Computed values

* Ni₂PtMn (Pmmm, #47), -1% uniaxial strain along [001]: PBE distance from Mn to its farthest first-shell neighbor 2.697 Å, avg. transverse strain ε_T 0.319 %
* CuNi₂Mn (Cmmm, #65), -0.5% uniaxial strain along [100]: LDA distance from Mn to its farthest first-shell neighbor 2.477 Å, avg. transverse strain ε_T 0.142 %
* Al₆Cu₃Mn₂Re (C2/m, #12), +3% uniaxial strain along [001]: PBE distance from Mn to its farthest first-shell neighbor 3.391 Å, avg. transverse strain ε_T -0.894 %
* MnFe2Ni9 (Cmmm), +1.6% biaxial strain in the (001) plane: PBEsol distance from Mn to its farthest first-shell neighbor 2.533 Å, strain perpendicular to the (001) plane -1.847 %
* FeMn₂Ge (Ama2, #40), -1.5% uniaxial strain along [001]: PBE distance from Mn to its farthest first-shell neighbor 2.674 Å, avg. transverse strain ε_T 0.429 %
* HfMnO₂Br₂ (Pmm2, #25), +2.4% uniaxial strain along [010]: rev-vdW-DF2 distance from Mn to its farthest first-shell neighbor 2.511 Å, avg. transverse strain ε_T -0.698 %
* Mn₂CuAsSe₄ (Cm, #8), +1% biaxial strain in the (001) plane: PBEsol distance from Mn to its farthest first-shell neighbor 2.523 Å, strain perpendicular to the (001) plane -1.144 %
* Fe₅Mn (P2/m, #10), +0.5% biaxial strain in the (010) plane: PBEsol distance from Mn to its farthest first-shell neighbor 2.417 Å, strain perpendicular to the (010) plane -0.361 %
* Ni₅Pt₄Fe₂Mn (Pmmm, #47): PBEsol distance from Mn to its farthest first-shell neighbor 2.602 Å
* Pd₂Mn (Pnma, #62), -2% biaxial strain in the (001) plane: PBEsol distance from Mn to its farthest first-shell neighbor 2.783 Å, strain perpendicular to the (001) plane 1.724 %
* Ni₄Co₂FeMn (C2/m, #12), -1.2% uniaxial strain along [001]: PBEsol distance from Mn to its farthest first-shell neighbor 2.469 Å, avg. transverse strain ε_T 0.336 %
* Mn (manganese) (Fmmm, #69), at 20 GPa: PBE distance from Mn to its farthest first-shell neighbor 2.756 Å, relative change in volume ΔV/V_0 -8.480 %
* orthorhombic NiMnGe, +2.4% uniaxial strain along [010]: PBE distance from Mn to its farthest first-shell neighbor 3.208 Å
* zeta-Mn2N (Pbcn), +2.4% uniaxial strain along [001]: PBE distance from Mn to its farthest first-shell neighbor 1.968 Å, avg. transverse strain ε_T -0.635 %
* Ni₃Fe₂Mn (Pmmm, #47), +1.5% biaxial strain in the (100) plane: PBEsol distance from Mn to its farthest first-shell neighbor 2.516 Å, strain perpendicular to the (100) plane -0.482 %
* Mn₃LiNaO₆ (C2, #5), +3% uniaxial strain along [100]: PBEsol distance from Mn to its farthest first-shell neighbor 2.249 Å, avg. transverse strain ε_T -0.519 %